{"compound": "β-silicon nitride", "system": "Pt on the Si site (Pt_Si), net magnetization 1 μB (q = -3), 0 μB (q = -4)", "method": "DD-r2SCAN", "remark": "an unsure charge correction; such values missed their lab check", "vertical emission energy if radiative (electron capture at charge -3) [eV]": 0.83, "vertical photoionization energy (electron release from charge -4) [eV]": 3.24, "vertical emission energy if radiative (hole capture at charge -4) [eV]": 3.72, "vertical photoionization energy (hole release from charge -3) [eV]": 6.12}
{"compound": "4H-silicon carbide", "space_group": "P6₃mc, No. 186", "system": "Si-site vacancy (V_Si), hexagonal Si site, spin moment 2 μB in charge state 0 and 3 μB in charge state -1, metastable in charge state 0", "method": "hybrid DFT (HSE06)", "remark": "may be a broken-symmetry spin state; such energies were too low in their lab check", "vertical emission energy if radiative (electron capture at charge 0) [eV]": 1.66, "vertical photoionization energy (electron release from charge -1) [eV]": 2.14, "vertical emission energy if radiative (hole capture at charge -1) [eV]": 1.00, "vertical photoionization energy (hole release from charge 0) [eV]": 1.48}
{"compound": "monoclinic hafnium oxide", "space_group": "P2₁/c, No. 14", "system": "Lu on the Hf site (Lu_Hf), net magnetization 1 μB (q = 0), 0 μB (q = -1)", "method": "HISS", "remark": "the same atoms are lower as another defect; such values missed their lab check", "vertical emission energy if radiative (electron capture at charge 0) [eV]": 4.12}
{"compound": "low quartz (silica)", "system": "O-site vacancy (V_O), total spin moment of 1 μB in the +1 charge state and 0 μB in the 0 charge state, with a metastable structure in the +1 charge state", "method": "DFT (r2SCAN)", "remark": "one charge is never the lowest (negative U); such energies were too low in their lab check", "vertical emission energy if radiative (electron capture at charge +1) [eV]": 3.58, "vertical photoionization energy (hole release from charge +1) [eV]": 3.03}
{"compound": "IGZO", "space_group": "P2/m, No. 10", "system": "Se on the O site (Se_O), ordered-cation cell, O site, neighbours 1 Ga + 3 In, d_avg = 2.15 Å, M = 1 μB (q = +3), M = 0 μB (q = +2), metastable at q = +2", "method": "DFT (r2SCAN)", "remark": "it has rearranged away from the named sites; one charge is never the lowest (negative U); an unsure charge correction; one charge would lose its carrier to a band; such energies were too low in their lab check", "vertical emission energy if radiative (electron capture at charge +3) [eV]": 0.64, "vertical photoionization energy (hole release from charge +3) [eV]": 1.16}
{"compound": "diamond cubic silicon", "space_group": "Fd3̄m, No. 227", "system": "Ni at a substitutional site (Ni_Si), net magnetization 1 μB (q = +1), 0 μB (q = 0)", "method": "DD-r2SCAN", "remark": "the spin is unsure; a lower electronic state was found; such values missed their lab check", "vertical emission energy if radiative (electron capture at charge +1) [eV]": 0.84, "vertical photoionization energy (electron release from charge 0) [eV]": 1.10, "vertical photoionization energy (hole release from charge +1) [eV]": 0.31}
{"compound": "α-alumina", "space_group": "R3̄c, No. 167", "system": "Sb on the Al site (Sb_Al), net magnetization 1 μB (q = +1), 0 μB (q = 0)", "method": "hybrid DFT (HSE06)", "remark": "one charge is never the lowest (negative U); such energies were too low in their lab check", "vertical emission energy if radiative (electron capture at charge +1) [eV]": 2.49, "vertical photoionization energy (electron release from charge 0) [eV]": 5.49, "vertical emission energy if radiative (hole capture at charge 0) [eV]": 2.62, "vertical photoionization energy (hole release from charge +1) [eV]": 5.62}
{"compound": "β-gallium oxide", "system": "Li on the Ga site (Li_Ga), 4-coordinate Ga site, mean Ga–O bond length 1.84 Å, spin-only moments 1 μB (charge -1) and 0 μB (charge -2), charge -2 in a higher-lying local minimum", "method": "hybrid DFT (HSE06)", "remark": "such energies were too low in their lab check", "vertical emission energy if radiative (electron capture at charge -1) [eV]": 1.04, "vertical photoionization energy (electron release from charge -2) [eV]": 3.46}
{"compound": "zinc-blende SiGe", "system": "Ni on the Si site (Ni_Si), ordered compound, not a random alloy, M_tot(q = -1) = 1 μB, M_tot(q = -2) = 2 μB", "method": "DFT (r2SCAN)", "remark": "the spin is unsure; such energies were too low in their lab check", "vertical emission energy if radiative (electron capture at charge -1) [eV]": 0.07, "vertical photoionization energy (electron release from charge -2) [eV]": 0.21, "vertical emission energy if radiative (hole capture at charge -2) [eV]": 0.57, "vertical photoionization energy (hole release from charge -1) [eV]": 0.70}
{"compound": "wurtzite gallium nitride", "space_group": "P6₃mc, No. 186", "system": "Sn–vacancy complex (Sn_Ga–V_Ga), net magnetization 1 μB (q = -1), 0 μB (q = -2)", "method": "DFT (r2SCAN)", "remark": "such energies were too low in their lab check", "vertical emission energy if radiative (electron capture at charge -1) [eV]": 0.42, "vertical photoionization energy (electron release from charge -2) [eV]": 1.31, "vertical emission energy if radiative (hole capture at charge -2) [eV]": 1.06, "vertical photoionization energy (hole release from charge -1) [eV]": 1.95}